* Li3CeBi2 (P-3m1), -0.75% biaxial strain in the (10-10) plane: DFT (LDA) magnetization M 0.16 Bohr magnetons per atom
* K2NaBr3 (Immm): rSCAN (remark: doubtful: it includes the strain energy of another functional's geometry) heat of formation -1.98 eV/atom